formula	space group	system	functional	result
B6 Ca1 W2	Immm, No. 71	neutral interstitial N atom, supercell size: 27 atoms	DFT (r2SCAN)	density of states N(E) averaged over approximately EF ± 0.4 eV 0.253 states/eV per atom
La4Fe2AlGaC2	I4/mmm	-	DFT-PBEsol	density of states N(E) averaged over approximately EF ± 0.4 eV 0.723 states/eV per atom; spin polarization near EF -2.83 %; modulus of rigidity (Hill average) 41.71 GPa; VRH-averaged elastic modulus E 108.4 GPa; highest Γ-point phonon frequency of the simulation cell 736.0 1/cm; highest spin moment of any atom 0.519 μ_B
Se1 Zr3	I-4, No. 82	-	DFT-PBEsol	density of states N(E) averaged over approximately EF ± 0.4 eV 0.820 states/eV per atom
Pt2AuZn6	C2/m	-	HSEsol	density of states N(E) averaged over approximately EF ± 0.4 eV 0.212 states/eV per atom
ordered NbSnS3.5Se0.5	P3m1, No. 156	neutral S antisite on the Sn site (site 2 of 2), supercell size: 36 atoms	DFT (LDA)	density of states N(E) averaged over approximately EF ± 0.4 eV 0.344 states/eV per atom
As3 Cu1 Ir4 La2	P-4m2, No. 115	neutral As vacancy defect (4-fold site), supercell size: 40 atoms	hybrid DFT (HSE06)	density of states N(E) averaged over approximately EF ± 0.4 eV 0.306 states/eV per atom
As2 Nb5 Si1	C2/c, No. 15	-	MGGAC	density of states N(E) averaged over approximately EF ± 0.4 eV 0.514 states/eV per atom
Au1 Ba1 Ge1	P6_3/mmc, No. 194	substitutional In on the Au site, substituted fraction x = 1/8	TM	density of states N(E) averaged over approximately EF ± 0.4 eV 0.670 states/eV per atom